Simulation summary

Formula & Case & Functional & Remark & Result \\
\hline
AuCu & (110)-oriented slab, thickness ≈ 10 Å & PBEsol & doubtful & thickness between the outermost atoms 8.016 Å \\
Sb$_{4}$Se$_{3}$Te$_{3}$ & Bi$_{Te}$ center (site 2 of 3) in a sheet, x_Bi = 16.7% & PBE & - & thickness between the outermost atoms 7.363 Å; ⟨d⟩ from the doped site to its 3 NNs 3.019 Å; relative change in area per atom -0.098 % \\
YCl & S substituting for Cl in a sheet, 12.5% S & r2SCAN & - & thickness between the outermost atoms 6.230 Å; ⟨d⟩ from the doped site to its 3 NNs 2.614 Å; relative change in area per atom 4.540 % \\
MoTe$_{4}$W & Mo$_{W}$ (q = 0) center in a sheet, with +0.8% equibiaxial in-plane strain applied to a 36-atom cell & PBE & - & thickness between the outermost atoms 3.607 Å; mean radial shift ⟨Δr⟩ of the defect's first neighbours (negative if inward) -0.003 Å; greatest distance moved by any host atom 0.005 Å \\
As$_{3}$Bi$_{2}$Br$_{3}$In$_{2}$ & V$_{Br}$ (q = 0) center (site 3 of 3) in a sheet, 20 atoms per supercell & rVV10 & - & thickness between the outermost atoms 8.357 Å; mean radial shift ⟨Δr⟩ of the defect's first neighbours (negative if inward) -1.107 Å; greatest distance moved by any host atom 1.573 Å \\
BiSbTe$_{3}$ & As$_{Te}$ center (next to 2 Bi and 4 Sb) in a sheet, x_As = 8.33% & PBE & - & thickness between the outermost atoms 7.504 Å; ⟨d⟩ from the doped site to its 6 NNs 3.068 Å; relative change in area per atom -1.371 % \\
GaInSe$_{2}$ & Cd$_{In}$ center in a sheet, x_Cd = 25% & PBEsol & - & thickness between the outermost atoms 5.035 Å; ⟨d⟩ from the doped site to its 4 NNs 2.608 Å; relative change in area per atom 2.746 % \\
Al$_{2}$SSe & Cd$_{Al}$ center (next to 1 Al and 3 S) in a sheet, x_Cd = 12.5% & PBEsol & - & thickness between the outermost atoms 4.816 Å; ⟨d⟩ from the doped site to its 4 NNs 2.549 Å; relative change in area per atom 4.124 % \\
WTe2 & Nb substituting for W in a sheet, 25% Nb & PBEsol & - & thickness between the outermost atoms 4.223 Å; ⟨d⟩ from the doped site to its 8 NNs 2.816 Å; relative change in area per atom -0.448 % \\
Ge$_{2}$Sb$_{4}$Se$_{3}$Te$_{5}$ & V$_{Sb}$ (q = 0) center (site 2 of 4) in a sheet, 28 atoms per supercell & PBEsol & - & thickness between the outermost atoms 10.54 Å; mean radial shift ⟨Δr⟩ of the defect's first neighbours (negative if inward) -0.132 Å; greatest distance moved by any host atom 0.485 Å \\
GaTe & V$_{Ga}$ (q = 0) center in a sheet, 36 atoms per supercell & PBE & - & thickness between the outermost atoms 5.242 Å; mean radial shift ⟨Δr⟩ of the defect's first neighbours (negative if inward) -0.655 Å; greatest distance moved by any host atom 1.678 Å \\
Hf$_{2}$S$_{6}$Sn & V$_{S}$ (q = 0) center (next to 3 Hf) in a sheet, 27 atoms per supercell & r2SCAN & - & thickness between the outermost atoms 3.081 Å; mean radial shift ⟨Δr⟩ of the defect's first neighbours (negative if inward) 0.320 Å; greatest distance moved by any host atom 0.460 Å \\
Se$_{6}$SnTiZr & V$_{Se}$ (q = 0) center (next to 2 Sn and 1 Ti) in a sheet, 27 atoms per supercell & PBEsol & - & thickness between the outermost atoms 3.555 Å; mean radial shift ⟨Δr⟩ of the defect's first neighbours (negative if inward) 0.112 Å; greatest distance moved by any host atom 0.475 Å \\